First-principles data

amino-functionalized (001) facet of monoclinic-phase HfO2, carrying 3.8 NH2 bridges and 3.8 OH bridges per nm², S atom (bonded to 2 H, and to Hf of the surface; donating an H bond to O) of intact adsorbed H2S, coverage 0.95 per nm² by r2SCAN ΔSCF on r2SCAN+rVV10 geometries (remark: not checked against measurements; the surface is metastable, as it has a lower form) -> ΔBE(S 2p3/2) vs. gas-phase H2S (reference S bonded to 2 H) -1.74 eV, initial-state part of BE(S 2p3/2) − BE(2p3/2 of S bonded to 2 H in H2S gas) 0.18 eV, screening term in ΔEB(S 2p3/2) relative to S bound to 2 H in H2S(g) -1.92 eV
isolated Mg adatom at the B-type step (triangular microfacet) on Zn(0001) by transition-state theory on PBEsol with r2SCAN+rVV10's prefactor (remark: the same calculation in r2SCAN+rVV10 missed its lab check on barriers) -> hopping rate per path along the step edge, at its foot, at 25 °C 5.1e+09 s⁻¹, hopping rate per path along the step edge, at its foot, at 100 °C 1.8e+10 s⁻¹, hopping rate per path along the step edge, at its foot, at 250 °C 8.1e+10 s⁻¹
hydroxylated hexagonal La2O3(0001) (10.0 OH/nm²), surface O atom (bonded to H and 2 La, and to Zr of the adsorbate; level with the adsorbate-free surface's top heavy atom) beside the adsorbed product of the step O-Zr(NMe2)3* + H2O → O-Zr(NMe2)2(OH)* + HNMe2 (earlier: Zr(NMe2)4 binds at O-H and loses NMe2 as HNMe2), coverage 0.83 per nm² by r2SCAN ΔSCF on r2SCAN+rVV10 geometries (remark: its lab check passed, but had no case like this; one of several forms of this termination; the surface is metastable, as it has a lower form; the product may have lower forms; a little less sure, as it converged slowly) -> binding energy Eb of the oxygen 1s level with respect to the vacuum level of the surface without adsorbates (calibrated to one measured line) 534.72 eV
rock-salt magnesium oxide, substitutional N impurity at the O site (N_O), net spin 1 μB at charge +2 and 2 μB at charge +1 by DD-r2SCAN (remark: one charge is never the lowest (negative U); one vibration describes it poorly; such barriers missed their lab check, and real ones can be far lower) -> classical hole-capture energy barrier from the crossing of the configuration-coordinate curves, initial charge +1 0.37 eV
TiI4 on H-terminated Si(111), all top-layer Si dangling bonds capped by H, coverage 0.87 per nm², intact by HSE06-D3//r2SCAN+rVV10 (remark: not checked against measurements) -> E_ads (negative for stable adsorption) -0.76 eV
extra cobalt atom in organosilicate glass (SiCOH) with one methyl group per three Si, mean over cells' lowest sites by HSE06 on r2SCAN geometries (remark: not checked against measurements; the glass is a bond-switching model) -> charge-state transition level (+2/+1) referenced to the VBM 2.44 eV, charge-state transition level (+1/0) referenced to the VBM 4.63 eV, acceptor ionization energy (0/−1) 5.76 eV
Co substituting for Sc at the Σ5 (310)[001] symmetric tilt grain boundary in L12 Al3Sc, 0.95 solute atoms per nm² by RPBE (remark: not checked against measurements) -> segregation energy at the most favourable site relative to the corresponding bulk Al3Sc site, negative if bound -1.28 eV
HCOOH adsorbed on Mo(110) precovered with 6.2 O per nm², 1.12 nm² cell by optB88-vdW//rev-vdW-DF2 (remark: the same calculation in rev-vdW-DF2 missed its lab check on clean surfaces) -> E_ads − E_ads(clean surface), positive if weaker 0.46 eV
reaction SiH3N(CH3)2* → N(CH3)2* + SiH3* on Ru/Si-terminated CsCl-type RuSi(110) precovered with 7.2 Cl per nm², 0.97 nm² cell by harmonic transition-state theory on RPBE//rev-vdW-DF2 (remark: the surface itself rearranges; the layer rearranges into a higher form than its reference, and a lower one may exist; the barrier may be too high, as the path starts above the reactants' lowest state; only an estimate, as no saddle converged; may be too fast, as any rise to the separated fragments isn't counted; the reactant is unbound in this method, so this means little) -> log10 of the forward rate constant in s⁻¹ at 200 °C -27.0, log10 of the forward rate constant in s⁻¹ at 300 °C -20.4, log10 of the forward rate constant in s⁻¹ at 400 °C -15.7
Si(001)–Si4O5N2 interface, Si atom (bonded to 1 H at 1.49 Å, 1 O at 1.63 Å and 2 Si at 2.32 to 2.36 Å; bonded to the added H; 1.1 Å into the Si from the interface) at a regular Si-Si bond with added 2 H (charge 0; 1.0 Å into the Si from the interface) in a stack by PBEsol ΔSCF on HSE06 geometries (remark: atoms' shifts narrowly missed their lab check; one small model of the interface; a bond of the stack has broken; the frozen core made Si's shifts 12% too large in test molecules) -> Si 2p XPS chemical shift from the mean binding energy inside the defect-free silicon 0.89 eV, initial-state part of ΔEB(Si 2p) w.r.t. the mean EB of interior sites in the Si with the defect absent 0.37 eV, final-state contribution to the Si 2p core-level shift relative to the mean line inside defect-free Si 0.52 eV
Zr2Al2O7 with an amorphous structure, reaction Al-O + H2 → Al-H + H-O of one molecule with one Al-O bond, at one 1.81 Å bond picked for a low product, with the attacked Al bonded to 5 O, and the leaving O to 2 Al and 1 Zr at angles of 104° and 136° to the bond by rev-vdW-DF2 on r2SCAN+rVV10 geometries (remark: barely checked against measurements; a learned potential made the glass; probably about 0.2 eV too low, to judge by coupled cluster on molecules; the search is unsure in glasses with a metal; the attacked bond doesn't fully break) -> reaction barrier measured from the free molecule and the empty glass 1.86 eV, activation barrier ΔE‡ referenced to the molecule's most stable precursor state at the bond 0.85 eV
gas-phase dissociation Rh(Me-amd) → Rh + Me-amd, Me-amd: N,N'-dimethylacetamidinato by CCSD(T)//ωB97X-D3(BJ) (remark: not checked against measurements; a ground state's spin is unsure; spin-contaminated; an atom's spin-orbit lowering may be too small) -> 0 K bond dissociation energy 3.04 eV
the reaction N2O* → NO* + N* on Ru(0001) precovered with 3.1 Me-amd per nm², 1.59 nm² cell, Me-amd: N,N'-dimethylacetamidinate by r2SCAN+rVV10//rev-vdW-DF2 (remark: the same calculation in rev-vdW-DF2 missed its lab check on clean surfaces' barriers; the layer rearranges into a higher form than its reference, and a lower one may exist) -> activation energy of the reverse reaction from the separately adsorbed products 2.71 eV
trigonal divanadium nitride (P-31m), interstitial F atom (F_i), most stable site, F next to 6 V and 8 N by r2SCAN -> nearest F–V separation 2.19 Å, nearest F–N separation 2.36 Å, shortest distance from F to any V site of the undistorted host lattice 2.01 Å
a shorted capacitor of polar (Pca21) HfO2 (001) between W(110) electrodes, 8 cation planes thick, bcc W strained to fit the film, abrupt single-domain model, polarization counted from cubic fluorite, with 1 O added for each outermost cation at its top interface, at the top electrode by PBEsol with a finer k-mesh on r2SCAN+rVV10 geometries (remark: the same calculation in r2SCAN+rVV10 missed its lab check; includes any change in the interface's bonding) -> n-type Schottky barrier for P away from the electrode relative to P toward it 0.27 eV
Si–O bond cleavage in Si(OH)3-OH by H2O in the aqueous phase, 4 further explicit waters, in pure water, associative path by PBE0-D3(BJ)/SMD//B3LYP-D4 (remark: this method missed its lab check) -> Gibbs free energy of activation ΔG‡ at 25 °C for the greatest climb from the reactants or any previously reached minimum 82.4 kJ/mol, log10 of the reaction rate per bond in 1/s from the Eyring equation for pure water at 25 °C -1.6